First-principles data

K₄AgAlSn₂ in C2/m by PBEsol => crystal density 3.194 g/cc, ⟨dNN⟩ 3.142 Å, a-axis length 8.360 Å, b-axis length 10.78 Å, length of lattice vector c 6.106 Å, lattice angle β of the conventional cell 92.46 deg
TiPtTe₄ in P2/m by LDA => N(E) within ~0.2 eV of EF 0.598 states/eV per atom
cubic antiperovskite Na₃OI by PBE => εs 8
HfPt₂SeTe₅ in P3m1 by PBE+D3(BJ) => average volume per atom 25 Å3/atom
NbS₂ (niobium disulfide), 2D sheet by PBEsol (remark: without LO-TO splitting) => highest Γ-point phonon frequency 389 cm-1
AgAsCl4 in P-1, on the lattice of AgSbCl4 by PBE+D3(BJ) => ⟨dNN⟩ 2.472 Å, average distance from the As site to its 4 nearest neighbors 2.459 Å
Ag3VO4 in I-42m by PBEsol => average electron effective mass 0.64 m_e
W (tungsten) in Im-3m by LAK => elastic constant C44 140.0 GPa, Poisson's ratio (Voigt–Reuss–Hill average) 0.287, polycrystalline longitudinal elastic wave velocity vl 5.200 km/s, aggregate shear-wave velocity VS 2.840 km/s, θD from the mean sound velocity 373.0 K; vs experiment: C44 151 GPa (bcc, single crystal, 298 K), Poisson's ratio 0.28 (bcc), longitudinal speed of sound 5410 m/s (polycrystal, drawn), transverse speed of sound 2887 m/s (293 K), Debye temperature 400 K (calorimetric, low-temperature limit)